Simulation summary

[PBEsol] CaIrIn (space group Pnma, #62): average DOS within approximately ±0.4 eV of the Fermi level = 0.459 states/eV per atom, G_H = 30.22 GPa, E_Hill = 81.60 GPa, ν (Hill average) = 0.350, longitudinal sound speed in the polycrystalline material = 3.813 km s⁻¹, polycrystalline shear wave velocity = 1.832 km s⁻¹